Calculated properties

tetragonal Ir9NbZr2 in P4/mmm | DFT-r2SCAN | reflectance (450 nm) 60 % | reflectance (550 nm) 54 % | reflectance (633 nm) 50 % | reflectance (650 nm) 50 %